First-principles data

- SnNiTh(101) surface in Pnma, no. 62: PET-MAD machine learning force field (MLFF) energy of nondissociative CH4 adsorption at MLFF-relaxed geometries -0.38 eV, E_ads(dissociated CH4, adjacent fragments, MLIP//MLIP) -0.71 eV
- CuScO2, doped with 10^20.7 cm⁻³ Mg and 10^20.5 cm⁻³ Ag, grown at 950 °C with anion share 1 and copper share 0.5: HSE06 defect energies in mass-action equilibrium log10 concentration at the solubility limit (at./cm³) 19.93, supersaturation Δμ 0.348 eV
- HO–Si–O–Si(O)(O)–OH dimers at +0.5% strain: GGA-PBE E_strain + E_steric -0.22 eV per dimer, ionization energy (IE) 4.87 eV
- DyFeNiSi2 in I-4m2: r²SCAN density 7.39 g/cm^3, energy above the convex hull of competing phases 10 meV per atom, electronic DOS g(E_F) 0.55 per eV per atom
- HfO2: monoclinic HfO2 with 1 Ti added, and 1 Hf and 1 O removed, structure 3d77a7: PBEsol energy referenced to the starting point -0.42 eV
- alpha-thorium: GGA-PBE density 12.02 g/cm^3, energy above the convex hull of competing phases -3 meV per atom, cohesive energy 6.29 eV/atom, electronic DOS g(E_F) 1.33 per eV per atom; vs expt.: density 11.5 g/cm³ (printed as specific gravity), cohesive energy 602 kJ/mol (sublimation enthalpy to atoms)
- P in Si(001) (strain +3.65%, Δμ_Sb = −0.44 eV): LDA excess surface free energy per unit area 0.864 J m-2, clearing potential Δμ_clear -0.960 eV, average of the surface stress 0.411 N/m, distance in μ from phase coexistence 0.47 eV, segregation energy E_seg -0.399 eV
- VV⁰ in 3C-SiC with back Sn, 2% ¹³C and 0.5% ²⁹Si: PBE (216 sites) and PyCCE isotropic ¹³C HFCC at C1 78.3 MHz, number of nuclear quantum memories per colour centre 0.311, effective transverse relaxation time T_2* 2.05 µs
- Ba4Ge4H in Pmmn: r2SCAN+rVV10 E_form -0.68 eV/atom
- AlCu4Ba(110) surface in Cmmm, no. 65: r²SCAN γ_surf 0.76 J m-2
- CsAs4O6F in C2/m, no. 12: HSE06+D3 calculated VBM–CBM gap 4.28 eV
- WB2P4 in P63mc, no. 186: r²SCAN shear modulus of elasticity 135 GPa, elastic modulus 318 GPa
- CaPbB2O6 in R-3, no. 148: r²SCAN ε_∞ (r2SCAN) 3.56
- V2RhInO8 in C2/m, no. 12, nitrogen-on-oxygen substitution: the study of a defect (r2SCAN, against HSE06's band edges) defect formation energy at mid-gap under the most favorable growth conditions 3.20 eV, acceptor PL peak energy 1.30 eV, classical capture barrier height in the configuration coordinate diagram 1.12 eV
- V2ZrYSi2 in P4mm, no. 99: r²SCAN density 5.31 g/cm^3, cohesive energy 5.42 eV/atom, electronic DOS g(E_F) 0.819 per eV per atom
- AlTlSe2 in I4/mcm, no. 140: HSE calculated VBM–CBM gap 1.07 eV
- LiYGa4 in P-6m2, (10-12) surface: GGA-PBE γ_surf 0.91 J m-2
- Nb2Rb8O9 in P-1, no. 2: r²SCAN density 3.88 g/cm^3, energy above the convex hull of competing phases 1 meV per atom, cohesive energy 4.49 eV/atom
- InFeRh2 in Fm-3m, no. 225: r²SCAN E_form -0.36 eV/atom
- KLa3P2Te2 in R-3m, (01-15) surface: r2SCAN+rVV10 γ_surf 0.67 J m-2
- GaSb with 10^18.85 beryllium dopant atoms per cubic centimetre, synthesized at 550 °C with the anion share set to 0.5: r2SCAN decimal logarithm of the hole number density per cubic centimetre 18.88, supersaturation Δμ -0.500 eV
- Au on Pd(100) at +2% strain, at 280 K and 0.001 ML/s: PBE hop and exchange barriers with kinetic Monte Carlo atoms exchanged into the seed 0.0 %
- YSF in P213: r2SCAN+D4 density 4.14 g/cm^3, energy above the convex hull of competing phases 41 meV per atom; vs expt.: YSF (hexagonal β, P63/mmc): density 3.93 g/cm³ (293 K, directly measured, not X-ray, direct density measurement)
- UCo2GeSi in I4mm: r²SCAN E_form -0.51 eV/atom
- Ba3KSbO6 in R-3c, no. 167: r²SCAN density 5.79 g/cm^3, energy above the convex hull of competing phases -73 meV per atom, cohesive energy 4.88 eV/atom
- AlCoO3 in R3c, no. 161: r²SCAN volume 8.5 Å3/atom
- sulvanite-type Cu3TaS4 in P-43m: HSE calculated min. direct gap 3.43 eV
- Cu2Ca3Si2 in Immm, no. 71: r²SCAN E_form -0.39 eV/atom
- Pb4OF6 in P-43m, no. 215: r²SCAN density 7.72 g/cm^3, cohesive energy 4.06 eV/atom
- Li7Mg2Ga7O16 in Pc: r²SCAN magnetic moment 0.00 μ_B/atom
- Au2PdSm in I4/mmm, no. 139: r²SCAN density 13.89 g/cm^3, electronic DOS g(E_F) 0.421 per eV per atom
- Y2LaO3Br3 in C2/m, no. 12: r²SCAN E_form -3.20 eV/atom